{"formula": "AuCaN", "sg": "P4₂/mmc, #131", "xc": "r²SCAN", "E_form [eV per atom]": -0.49}
{"formula": "BeMn₂Si₃", "sg": "I4₁md, #109", "xc": "r²SCAN", "E_form [eV per atom]": -0.28}
{"formula": "Sr2CrNbO6", "sg": "Fm-3m", "xc": "r²SCAN+U", "E_form [eV per atom]": -3.13}
{"formula": "U2O2Se", "sg": "P-3m1", "xc": "HSE", "E_form [eV per atom]": -3.03}
{"formula": "NaLaMgSb2", "sg": "P3m1", "xc": "r²SCAN", "E_form [eV per atom]": -0.93}
{"formula": "InCsI₃", "sg": "Pnma, #62", "xc": "r²SCAN+rVV10", "E_form [eV per atom]": -1.08}
{"formula": "Ti₂S₃", "sg": "Cmc2₁, #36", "xc": "r²SCAN", "E_form [eV per atom]": -1.64}
{"formula": "SnRh₄Mn₃", "sg": "I4/mmm, #139", "xc": "r²SCAN", "E_form [eV per atom]": -0.53}